Simulation summary

- vacuum-separated HfO2 (101) slab containing 6 cation planes and constructed from the tetragonal structure (space group P42/nmc), indexed on a 3.6 × 3.6 × 5.2 Å cell, 1×2 cell, bare, doped with 2 La for Hf and 1 O vacancy per 89 Å² cell, dopants in the outermost cation layer: r²SCAN+rVV10 (remark: this method missed its lab check; the doped film is only metastable; the doped film is only metastable with the dopants in the middle) energy change on moving La from the middle of the film to the given site (negative if favorable) -1.906 eV per La
- a free-standing (001) film of 6 cation layers cut from polar orthorhombic (Pca21) Hf0.5Zr0.5O2, polar axis c, Hf and Zr in alternate planes, 1×2 cell, with 2 × (OH⁻ added on the positive face and H⁺ added on the negative face), doped with 1 La for Hf and 1 interstitial H per 53 Å² cell, dopants in the outermost cation layer at the polarization's positive face: one-shot HSE06 on r²SCAN+rVV10 orbitals and geometries (remark: the same calculation in r2SCAN+rVV10 missed its lab check; includes a lasting rearrangement of the host with the dopants in the middle) energy change on moving La from the middle of the film to the given site (negative if favorable) -1.897 eV per La